First-principles data

compound, space group, case, theory, remark, result
Al2CoTeO8, Cmmm, -, DFT (r2SCAN), -, net magnetic moment μ 0.08 μB per atom
Al2GaMn(100) surface, I4/mmm, 7.5 Å thick film, DFT-PBEsol, -, surface energy 1.54 J/m^2
TlCdAsBr6, P312, "(11-20) surface, 13.9 Å film", DFT (r2SCAN), -, electron affinity 3.82 eV
rhombohedral potassium niobium oxide, -, "S dopant on an O site, on 1 of 21 sublattice sites", r2SCAN+D3(BJ)-ATM, -, energy of substitution 3.86 eV
Cu3AlCo3, Cm, -, DFT (LDA), -, DOS near EF (about ±0.4 eV) 0.777 states/eV per atom; spin polarization ratio near the Fermi energy -45.12 %; largest atomic spin magnetic moment 1.591 μ_B
Ga2ZrHf5O2, Amm2, -, DFT (r2SCAN), -, E_f -1.39 eV/atom
PdPt4Zr(010) surface, Cmcm, 17.8 Å thick film, DFT (LDA), -, DOS near EF (about ±0.2 eV) 0.723 states/eV per atom
Zn3PtCa(110) surface, Cmcm, 5.1 Å thick film, DFT-PBEsol, -, surface energy 1.01 J/m^2
MgHf2Ni2, P4/mbm, "(100) surface, 3.6 Å film", vdW-DF-cx, doubtful: it includes the strain energy of another functional's geometry, surface energy 2.14 J/m^2
SnNi2Yb, Pm-3m, -, DFT-PBEsol, -, E_f -0.26 eV/atom
Al5Rh4Ta, P4/mmm, "Zn dopant on an Al site (site 1 of 3), on 1 of 20 sublattice sites", DFT (r2SCAN), -, energy of substitution 0.98 eV
δ′-Ti2N, I41/amd, "F substituting for N, 1 in 10", r2SCAN+SOC, -, DOS near EF (about ±0.4 eV) 0.516 states/eV per atom
Ni8Pt2Fe, C2/m, -, DFT-PBEsol, -, closest atom–atom distance 2.430 Å
TlBa2PCl2, P-6m2, "neutral Tl on the Ba site, relative to the pure elements, supercell of 24 atoms", AM05, -, E_f 2.12 eV
Ge11C, C2, "neutral vacant Ge site (site 3 of 6), 24-site supercell, μ_Ge at the Ge-rich limit", hybrid DFT (HSE06), doubtful: it includes the strain energy of another functional's geometry, E_f 0.92 eV
CoNiAl12, P-1, -, vdW-DF3-opt2, doubtful: it includes the strain energy of another functional's geometry, ΔE_mix vs. C2/m NiAl6 and C2/m CoAl6 -0.915 meV atom⁻¹